Simulation summary

| Crystal | Symmetry | Functional | V/N [Å³/atom] |
|---|---|---|---|
| Hf2Ti2N | Cmmm | r²SCAN | 16.6 |